First-principles data

* CaRhZn11 in C2/m: r²SCAN average QTAIM atomic volume of Ca 13.6 Å³, average QTAIM atomic volume of Rh 18.9 Å³, average QTAIM atomic volume of Zn 15.2 Å³
* Nb2RuTe4 in C2/m: r²SCAN average QTAIM atomic volume of Ru 17.5 Å³, average QTAIM atomic volume of Nb 16.0 Å³, average QTAIM atomic volume of Te 28.1 Å³
* Li2Bi(CO3)(PO4) in P2_1: r²SCAN average QTAIM atomic volume of Li 3.3 Å³, average QTAIM atomic volume of Bi 18.6 Å³, average QTAIM atomic volume of C 3.5 Å³, average QTAIM atomic volume of P 2.8 Å³, average QTAIM atomic volume of O 16.6 Å³
* TaWAl2 in Pm: r²SCAN average QTAIM atomic volume of Ta 18.0 Å³, average QTAIM atomic volume of W 23.0 Å³, average QTAIM atomic volume of Al 11.2 Å³
* La3MgCo8 in R3m: r²SCAN average QTAIM atomic volume of La 20.0 Å³, average QTAIM atomic volume of Mg 6.2 Å³, average QTAIM atomic volume of Co 16.0 Å³
* Ta3Sb(PO4)6 in R3: r²SCAN average QTAIM atomic volume of Ta 9.0 Å³, average QTAIM atomic volume of Sb 15.7 Å³, average QTAIM atomic volume of P 2.8 Å³, average QTAIM atomic volume of O 16.6 Å³
* Pt9AuGa2 in P4/mmm: r²SCAN average QTAIM atomic volume of Pt 16.3 Å³, average QTAIM atomic volume of Au 15.8 Å³, average QTAIM atomic volume of Ga 10.1 Å³
* C17H11NO4 in P-1: r2SCAN+rVV10 average QTAIM atomic volume of C 9.2 Å³, average QTAIM atomic volume of H 6.1 Å³, average QTAIM atomic volume of O 17.4 Å³, average QTAIM atomic volume of N 10.8 Å³
* NbRe in Pm-3m: r²SCAN average QTAIM atomic volume of Nb 12.7 Å³, average QTAIM atomic volume of Re 19.8 Å³
* V4W5Mo4 in C2/m: r²SCAN average QTAIM atomic volume of V 11.3 Å³, average QTAIM atomic volume of W 17.2 Å³, average QTAIM atomic volume of Mo 16.0 Å³
* YbNb(BO3)2 in R-3: r²SCAN average QTAIM atomic volume of Yb 13.6 Å³, average QTAIM atomic volume of Nb 11.2 Å³, average QTAIM atomic volume of B 1.6 Å³, average QTAIM atomic volume of O 13.8 Å³
* YInTeO6 in P312: r²SCAN average QTAIM atomic volume of Y 13.1 Å³, average QTAIM atomic volume of In 11.6 Å³, average QTAIM atomic volume of Te 8.4 Å³, average QTAIM atomic volume of O 14.3 Å³